Relaxed structures from a DFT study of the reaction S-H* + AlMe3 → S-AlMe2* + CH4 (first ligand exchange) on Ge(100)-(2×1), with one SH and one H on each dimer, and every SH on the same side of the row

They can include metastable forms and reference structures, such as a clean host or a free molecule. Learned potentials proposed many of the starting structures, and made any amorphous part.

A slab (AlC2Ge56H29S4), relaxed in r2SCAN+rVV10 with the first 32 atoms held:
92
Lattice="11.3135 0 0 0 11.3135 0 0 0 27.5" pbc="T T F"
H 3.677 0.849 6.008
H 9.332 0.846 6.002
H 4.809 1.98 6.006
H 10.468 1.982 6.001
H 0.847 3.673 6.001
H 6.505 3.678 6.008
H 1.982 4.81 6.002
H 7.637 4.81 6.006
H 3.674 6.502 6
H 9.333 6.506 6.008
H 4.812 7.638 6.001
H 10.465 7.64 6.005
H 0.85 9.334 6.009
H 6.503 9.33 6.001
H 1.98 10.467 6.006
H 7.641 10.466 6
Ge 2.828 0 6.938
Ge 8.485 0 6.938
Ge 0 2.828 6.938
Ge 5.657 2.828 6.938
Ge 2.828 5.657 6.938
Ge 8.485 5.657 6.938
Ge 0 8.485 6.938
Ge 5.657 8.485 6.938
Ge 1.414 1.414 8.353
Ge 7.071 1.414 8.353
Ge 4.243 4.243 8.353
Ge 9.899 4.243 8.353
Ge 1.414 7.071 8.353
Ge 7.071 7.071 8.353
Ge 4.243 9.899 8.353
Ge 9.899 9.899 8.353
Ge 11.291 0.021 9.761
Ge 8.503 2.812 9.759
Ge 2.805 2.853 9.761
Ge 0.02 5.634 9.755
Ge 5.634 5.678 9.763
Ge 2.856 8.461 9.755
Ge 8.464 8.507 9.763
Ge 5.677 11.292 9.757
Ge 4.246 1.418 11.085
Ge 7.07 4.246 11.094
Ge 9.898 7.061 11.086
Ge 1.418 9.892 11.078
Ge 9.895 1.419 11.249
Ge 1.411 4.249 11.254
Ge 4.241 7.071 11.26
Ge 7.066 9.901 11.253
Ge 0.023 8.458 12.439
Ge 2.832 11.309 12.441
Ge 5.666 2.819 12.459
Ge 8.48 5.662 12.463
Ge 8.479 0.009 12.704
Ge 11.295 2.847 12.708
Ge 2.819 5.663 12.721
Ge 5.659 8.483 12.718
Ge 9.963 9.787 13.942
Ge 1.49 1.355 13.977
Ge 7.004 1.498 14.029
Ge 4.326 4.174 13.995
Ge 9.808 4.333 14.022
Ge 7.165 7.013 14.022
Ge 1.325 7.139 14.045
Ge 4.165 9.982 14.002
Ge 3.383 2.275 15.239
Ge 0.529 10.755 15.167
Ge 5.15 0.506 15.276
Ge 7.951 3.368 15.294
Ge 6.174 5.151 15.272
Ge 10.762 6.185 15.307
Ge 9.003 8.003 15.325
Ge 2.331 9.001 15.286
H 5.479 0.154 16.733
H 8.324 2.998 16.737
H 11.149 5.74 16.725
H 2.717 8.701 16.737
S 10.9 0.118 17.165
H 1.922 3.564 17.161
S 8.259 8.792 17.237
S 5.53 5.828 17.304
S 2.891 2.663 17.413
H 4.729 4.758 17.496
H 0.626 7.875 17.546
H 0.731 0.394 17.824
Al 10.067 9.458 18.444
C 0.267 8.221 18.518
H 1.123 8.669 19.034
H 11.297 7.326 19.082
H 8.657 11.127 19.815
C 9.434 10.392 20.04
H 10.243 10.916 20.557
H 9.007 9.682 20.755
